Calculated properties

r2SCAN on HSE06 geometries run on monoclinic HfO2 in P21/c, Y on Hf's site next to interstitial Li, charge +1, spin 1/2, about C1 symmetry, nucleus: Hf with 7 O at 2.03 to 2.23 Å, 2.23 Å from the atom with the most spin (remark: a lower, rearranged state exists; the isotropic part lacks core polarization) finished: isotropic ¹⁷⁷Hf hyperfine coupling a = -13.1 MHz, axial ¹⁷⁷Hf hyperfine coupling b (A∥ = a + 2b) = -0.55 MHz